Calculated properties

amorphous oxide of Ga and Zn in the atomic ratio 5:1, O atom (neighbours Ga at 1.85 Å (which has 4 O), Ga at 1.92 Å (4 O), Ga at 1.97 Å (4 O); 1.42 Å from the defect) at an O vacancy (charge +2; the missing O was bonded to 3 Ga; nearest metals Ga at 2.0 Å, Ga at 2.2 Å, Ga at 2.2 Å, Ga at 3.1 Å and Ga at 3.6 Å), 1 eV broadening, energy scale calibrated to ZnO's measured peak; r2SCAN with half a core hole (remark: such values missed their lab check; a learned potential made the glass); E$_{onset}$ (O K-edge, σ = 0.25 Mb): 532.87 eV; spectral centroid E$_c$ of the oxygen K-edge absorption in the range 528 to 548 eV: 539.24 eV; oxygen K-edge absorption peak energy (1st of 3 peaks): 536.0 eV; photon energy of O K-edge absorption peak 2 of 3: 539.0 eV; O K-edge photoabsorption peak location (no. 3 of 3): 541.0 eV
amorphous Hf2Si2O5N2, one Ar atom, at one cell's bottleneck, in a ring of 4 Hf, 1 Si and 5 O atoms, centred 1.85 Å from the nearest atom of the undisturbed glass, closest contact Ar to Hf 2.42 Å; PBE0-D3(BJ) on r2SCAN+rVV10 geometries (remark: not checked against measurements; a learned potential made the glass; bonds of the glass change); activation energy for permeation, from the gas phase to the top of the easiest path through the glass: 4.36 eV; energy barrier for diffusion along the easiest path through the glass (highest point minus lowest-energy site): 3.41 eV